crystal; space group; system; theory; remark; result
A-type lanthanum sesquioxide; -; complex formed by lanthanum-site strontium and oxygen-site fluorine, ground-state configuration in each charge state; r2SCAN; not checked against measurements; "lowest principal elastic dipole moment at charge 0 (positive sign: defect expands the lattice) 0.8 eV; intermediate principal elastic dipole component, charge 0 (sign convention: positive = expansive) 3.6 eV; highest principal component of the elastic dipole tensor, P_max (charge state 0, positive for expansion of the host) 4.2 eV"
face-centered cubic platinum; -; molybdenum-vacancy complex, in the energetically most favorable arrangement on its migration route; RPBE; the same calculation in PBEsol missed its lab check; "minimum principal component of the elastic dipole tensor (positive = expansive) -11.4 eV; P_2, elastic dipole tensor eigenvalue with P_1 ≤ P_2 ≤ P_3 (positive for expansion) -10.6 eV; maximum eigenvalue of the elastic dipole tensor P_ij (positive = expansive) -10.6 eV"
monoclinic gallium sesquioxide; -; complex formed by gallium-site zinc and gallium-site calcium, ground-state configuration in each charge state; HSE06; "the supercell may bias an open shell's anisotropy; not checked against measurements"; "lowest principal elastic dipole moment at charge -1 and E_F = E_v (positive sign: defect expands the lattice) 13.9 eV; middle eigenvalue of the elastic dipole tensor, charge state -1, E_F at the valence band maximum (positive for lattice expansion) 18.2 eV; maximum eigenvalue of the elastic dipole tensor P_ij for q = -1 and E_F = E_VBM (positive = expansive) 21.5 eV"
θ-aluminum(III) oxide; No. 12; complex formed by interstitial hydrogen and oxygen-site nitrogen, ground-state configuration in each charge state; r2SCAN; "the pair may not be bound; not checked against measurements"; "lowest principal elastic dipole moment at charge -2 and E_F = E_v (positive sign: defect expands the lattice) 9.3 eV; middle eigenvalue of the elastic dipole tensor, charge state -2, E_F at the valence band maximum (positive for lattice expansion) 10.9 eV; maximum eigenvalue of the elastic dipole tensor P_ij for q = -2 and E_F = E_VBM (positive = expansive) 18.0 eV"
zinc-blende GaP; F-43m; Zn on Ga's site next to a vacancy of P, in its lowest form at each charge; DD-r²SCAN; not checked against measurements; "lowest principal elastic dipole moment at charge -1 and E_F = E_v (positive sign: defect expands the lattice) -14.5 eV; middle eigenvalue of the elastic dipole tensor, charge state -1, E_F at the valence band maximum (positive for lattice expansion) -5.0 eV; maximum eigenvalue of the elastic dipole tensor P_ij for q = -1 and E_F = E_VBM (positive = expansive) -1.6 eV"
body-centered cubic wolfram; -; gallium-vacancy complex, in the energetically most favorable arrangement on its migration route; r2SCAN; the same calculation in PBEsol missed its lab check; "minimum principal component of the elastic dipole tensor (positive = expansive) -16.1 eV; P_2, elastic dipole tensor eigenvalue with P_1 ≤ P_2 ≤ P_3 (positive for expansion) -11.9 eV; maximum eigenvalue of the elastic dipole tensor P_ij (positive = expansive) -11.9 eV"
rutile tin(IV) oxide; No. 136; complex formed by tin-site niobium and tin-site aluminum, ground-state configuration in each charge state; r2SCAN; not checked against measurements; "lowest principal elastic dipole moment at charge 0 (positive sign: defect expands the lattice) -18.2 eV; intermediate principal elastic dipole component, charge 0 (sign convention: positive = expansive) -13.5 eV; highest principal component of the elastic dipole tensor, P_max (charge state 0, positive for expansion of the host) -9.3 eV"
tetragonal germanium(IV) oxide; -; complex formed by oxygen-site nitrogen and germanium-site arsenic, ground-state configuration in each charge state; HSE06; not checked against measurements; "lowest principal elastic dipole moment at charge 0 (positive sign: defect expands the lattice) 0.1 eV; intermediate principal elastic dipole component, charge 0 (sign convention: positive = expansive) 0.5 eV; highest principal component of the elastic dipole tensor, P_max (charge state 0, positive for expansion of the host) 1.7 eV"
baddeleyite (zirconium(IV) oxide); -; complex formed by zirconium-site silicon and zirconium-site niobium, ground-state configuration in each charge state; r2SCAN; not checked against measurements; "lowest principal elastic dipole moment at charge +1 and E_F = E_v (positive sign: defect expands the lattice) -20.8 eV; middle eigenvalue of the elastic dipole tensor, charge state +1, E_F at the valence band maximum (positive for lattice expansion) -3.5 eV; maximum eigenvalue of the elastic dipole tensor P_ij for q = +1 and E_F = E_VBM (positive = expansive) -0.5 eV"
bixbyite scandium sesquioxide; -; complex formed by interstitial hydrogen and oxygen-site nitrogen, ground-state configuration in each charge state; HSE06; "the pair may not be bound; not checked against measurements"; "lowest principal elastic dipole moment at charge -2 and E_F = E_v (positive sign: defect expands the lattice) 6.3 eV; middle eigenvalue of the elastic dipole tensor, charge state -2, E_F at the valence band maximum (positive for lattice expansion) 9.1 eV; maximum eigenvalue of the elastic dipole tensor P_ij for q = -2 and E_F = E_VBM (positive = expansive) 10.5 eV"
alpha-quartz silicon(IV) oxide; -; complex formed by interstitial lithium and silicon-site magnesium, ground-state configuration in each charge state; HSE06; not checked against measurements; "lowest principal elastic dipole moment at charge -1 and E_F = E_v (positive sign: defect expands the lattice) 1.8 eV; middle eigenvalue of the elastic dipole tensor, charge state -1, E_F at the valence band maximum (positive for lattice expansion) 1.8 eV; maximum eigenvalue of the elastic dipole tensor P_ij for q = -1 and E_F = E_VBM (positive = expansive) 10.8 eV"
zinc-blende ZnS; -; complex formed by sulfur-site chlorine and zinc-site silver, ground-state configuration in each charge state; DD-r²SCAN; not checked against measurements; "lowest principal elastic dipole moment at charge +1 and E_F = E_v (positive sign: defect expands the lattice) 3.3 eV; middle eigenvalue of the elastic dipole tensor, charge state +1, E_F at the valence band maximum (positive for lattice expansion) 7.7 eV; maximum eigenvalue of the elastic dipole tensor P_ij for q = +1 and E_F = E_VBM (positive = expansive) 9.5 eV"